r2SCAN molecular dynamics run on rearranged form of bare monoclinic HfO2(001), then modified (added HCl: 2.8 per nm²), recoil ejection of HfCl from the surface, kick along the outward normal to the group HfCl as a whole, which has 5 Hf-O bonds to the surface and whose Hf lies 2.05 Å below the highest atom, 1.06 nm² cell at 0 K, one trajectory after a recoil of 17.85 eV, the departing fragment being the kicked atoms with any ligands that hung on them, less any that have broken away finished: backward pull on the departing fragment at 122.8 fs = 3.08 eV/Å, backward pull on the departing fragment at 157.3 fs = 1.76 eV/Å, backward pull on the departing fragment at 196.3 fs = 0.38 eV/Å, backward pull on the departing fragment at 236.8 fs = 2.29 eV/Å, backward pull on the departing fragment at 282.94 fs = 0.34 eV/Å